1. Rh4Ge3Sb (space group Pm): DFT-r2SCAN elastic constant (C11) 310 GPa, elastic constant (C12) 127 GPa, elastic constant (C13) 122 GPa, elastic constant (C22) 197 GPa, elastic constant (C23) 135 GPa, elastic constant (C33) 237 GPa
2. Pd8Pt (space group I4/mmm): DFT-r2SCAN elastic constant (C11) 285 GPa, elastic constant (C12) 129 GPa, elastic constant (C13) 168 GPa, elastic constant (C33) 241 GPa, elastic constant (C44) 80.8 GPa, elastic constant (C66) 37.3 GPa
3. CsSbS2 (space group P2_1/c): r²SCAN+rVV10 elastic constant (C46) -0.6 GPa
4. V3SnC2 (space group P6_3/mmc): DFT-r2SCAN elastic constant (C11) 338 GPa, elastic constant (C12) 121 GPa, elastic constant (C13) 113 GPa, elastic constant (C33) 341 GPa, elastic constant (C44) 89.4 GPa
5. magnesium indium telluride (space group I-42m): r²SCAN+rVV10 elastic constant (C11) 42.9 GPa, elastic constant (C12) 28.4 GPa, elastic constant (C13) 21.2 GPa, elastic constant (C33) 36.5 GPa, elastic constant (C44) 19.0 GPa, elastic constant (C66) 25.2 GPa
6. Sr2TaN3 (space group Cmc2_1): DFT-r2SCAN elastic constant (C44) 54.9 GPa, elastic constant (C55) 47.2 GPa, elastic constant (C66) 19.3 GPa
7. Y2IrPdGa4 (space group Amm2): DFT-r2SCAN elastic constant (C44) 36.8 GPa, elastic constant (C55) 59.4 GPa, elastic constant (C66) 81.7 GPa
8. Ni2CoSe4 (space group C2/m): DFT-r2SCAN elastic constant (C44) 37.3 GPa, elastic constant (C55) 41.2 GPa, elastic constant (C66) 39.0 GPa, elastic constant (C15) -5.0 GPa, elastic constant (C25) 11.5 GPa, elastic constant (C35) -1.9 GPa
9. C7H11MnN5O7 (space group P-1): r²SCAN+rVV10 elastic constant (C11) 30.3 GPa, elastic constant (C12) 19.5 GPa, elastic constant (C13) 18.5 GPa, elastic constant (C22) 57.4 GPa, elastic constant (C23) 19.5 GPa, elastic constant (C33) 34.7 GPa
10. Sc2PdPt3Si4 (space group P-4m2): DFT-r2SCAN elastic constant (C11) 203 GPa, elastic constant (C12) 118 GPa, elastic constant (C13) 169 GPa, elastic constant (C33) 220 GPa, elastic constant (C44) 51.8 GPa, elastic constant (C66) 25.7 GPa
11. CuCdAlS3 (space group Cm): DFT-r2SCAN elastic constant (C44) 34.3 GPa, elastic constant (C55) 31.2 GPa, elastic constant (C66) 18.2 GPa, elastic constant (C15) -3.4 GPa, elastic constant (C25) -8.9 GPa, elastic constant (C35) 13.9 GPa
12. Ti3Sn (space group Cmcm): DFT-r2SCAN elastic constant (C11) 179 GPa, elastic constant (C12) 82.4 GPa, elastic constant (C13) 78.1 GPa, elastic constant (C22) 200 GPa, elastic constant (C23) 64.3 GPa, elastic constant (C33) 224 GPa